Simulation summary

r2SCAN ΔSCF on r2SCAN+rVV10 geometries predicts that an O atom (in a molecule with no bond to the surface; bonded to C; accepting an H bond from O) of intact adsorbed CF3COOH on SiO2 (amorphous, 4.1 surface OH per nm²) (coverage 0.69 per nm²) (remark: its lab check passed, but had no case like this; one small patch, and a learned potential made the glass; the surface is metastable, as it has a lower form) has a core-level O 1s binding energy (from the vacuum level of the adsorbate-free surface, calibrated to one measured line) of 538.78 eV, a core-level O 1s binding-energy shift (relative to the substrate's own line) of 0.57 eV, an initial-state part of the O 1s shift (relative to the substrate's own line) of 0.36 eV and a final-state (screening) part of the O 1s shift (relative to the substrate's own line) of 0.21 eV.
PBEsol ΔSCF on r2SCAN+rVV10 geometries gives a surface O atom (bonded to 2 Al, and to Mg of the adsorbate; level with the adsorbate-free surface's top heavy atom) beside the adsorbed product of the step O-H* + MgCp2 → O-Mg(C5H5)* + CpH on hydroxylated alpha-phase Al2O3 (0001) with 15.3 × 10¹⁴ bridging OH groups per cm² (coverage 0.73 per nm²) (remark: its lab check passed, but had no case like this; the product may have lower forms) a core-level O 1s binding energy (from the vacuum level of the adsorbate-free surface, calibrated to one measured line) of 533.19 eV and a core-level O 1s binding-energy shift (relative to the substrate's own line) of -1.15 eV.
r2SCAN ΔSCF on r2SCAN+rVV10 geometries predicts that a surface O atom (bonded to 3 Hf, and to Hf of the adsorbate; 1.0 Å below the adsorbate-free surface's top heavy atom) beside the adsorbed product of the step O-H* + O-Hf(NEtMe)3* → (O)2Hf(NEtMe)2* + HNEtMe (earlier: Hf(NEtMe)4 binds at O-H and loses NEtMe as HNEtMe) on hydroxylated monoclinic HfO2(-111) surface (2.3 terminal OH/nm², 2.3 bridging OH/nm²) (coverage 0.76 per nm²) (remark: its lab check passed, but had no case like this; the product may have lower forms) has a core-level O 1s binding energy (from the vacuum level of the adsorbate-free surface, calibrated to one measured line) of 535.25 eV, a core-level O 1s binding-energy shift (relative to the substrate's own line) of 0.05 eV, an initial-state part of the O 1s shift (relative to the substrate's own line) of 0.13 eV and a final-state (screening) part of the O 1s shift (relative to the substrate's own line) of -0.08 eV.
PBEsol ΔSCF on r2SCAN+rVV10 geometries predicts that an O atom (bonded to C; one of 2 alike) of intact adsorbed CoCp(CO)2 on clean TiN(100) slab (coverage 0.86 per nm²) (remark: its lab check passed, but had no case like this; partly dissociated, with a bond stretched by over 18%) has a core-level O 1s binding energy (from the Fermi level, calibrated to one measured line) of 532.26 eV.